DFT results

Compound; Symmetry; System; measured; Method; Calculated band gap [eV]
ordered In0.25Ga0.75Se; Cm; ε_biax = -1.6% in the (100) plane; -; HSE06@PBE; 1.8
Ga5AlP6; Pm; -; -; DFT-LDA; 1.5
CrTiN2; R-3m; -; -; DFT (PBEsol); 0.0
SrMgNi4O8; I-4m2; without spin polarization; -; AM05; 0.0
TaNbSi2C4; P3m1; P3m1 order with 40% unlike pairs; -; DFT (PBEsol); 0.0
GeBi2SeTe3; -; free-standing 2D crystal; -; DFT (PBEsol); 0.6
SnGe7Si4; P3m1; +3% biaxial strain in the (0001) plane, other dimensions held; -; BLYP; 0.0
ZrSiO4; Cmmm; -; ZrSiO4 (amorphous): band gap 6.0 eV; DFT (PBE); 1.5
ordered MoS0.5Se1.5; P3m1; ε_biax = -0.75% in the (0001) plane; -; HSE06@PBE; 1.1
Ir3ZnN; Pm-3m; -; -; HSEsol; 0.0
B1 silver chloride; -; -; band gap 3.28 eV; GW (G₀W₀@PBE); 2.2
RuZrCrN3; I4mm; cell parameters taken from HfZrCrN3; -; HSE06 hybrid DFT; 0.0
ZrWO4; Pc; -; -; DFT (PBE); 0.0
potassium hexachloromolybdate(IV) (K2MoCl6); Fm-3m; ε_biax = +1.5% in the (111) plane; -; DFT (PBE); 0.0
Bi8Te9; R-3m; ε_biax = +0.75% in the (0001) plane; -; PBE+D4; 0.0
TiMoS3Te; P3m1; cell parameters taken from ZrMoS3Te; -; PBE+D3(BJ); 0.0